Computed values

| formula | case | method | remark | number of the slab's bonds left broken |
|---|---|---|---|---|
| uncovered W(100) substrate | one impact of a neutral 25 eV He atom, incident along the normal, on a line that passes 1.87 Å from W at the top and 1.94 Å from W at the top, slab at 0 K | r2SCAN molecular dynamics | not checked against measurements; one trajectory, not a mean | 0.00 |
| graphite(0001) surface | one impact of a neutral 56 eV Ar atom, incident along the normal, aimed at a point 0.1 Å from the middle of the widest gap between the top atoms, on a line that passes 1.32 Å from C at the top and 1.36 Å from C at the top, slab at 0 K | r2SCAN molecular dynamics | not checked against measurements; a longer run might end differently; the whole top sheet rose, which only so small a cell allows; one trajectory, not a mean | 0.00 |
| uncovered Pt(111) substrate | one impact of a neutral 4 eV Xe atom, incident angle 45° (0° = normal), undeflected path 1.08 Å from one Pt and 1.87 Å from a second, both in the topmost layer, sample at 0 K | r2SCAN molecular dynamics | not checked against measurements; one trajectory, not a mean | 0.00 |
| (100)-oriented Si slab with a 2×1 reconstruction and every dimer atom singly terminated by F | one impact of a neutral 5 eV H atom, incident along the normal, on a line that passes 1.31 Å from Si 2.5 Å below the top and 0.63 Å from Si 3.9 Å below the top, slab at 0 K | r2SCAN molecular dynamics | not checked against measurements; one trajectory, not a mean | 0.00 |